Computed values

Hf<sub>2</sub>Ta<sub>4</sub>SiGe<sub>3</sub> (Amm2, No. 38) was studied in MS2 (remark: doubtful: it includes the strain energy of another functional's geometry), where its energy of mixing from HfTa2Si2 and HfTa2Ge2 in the P4/mbm structure equals -0.171 meV/atom.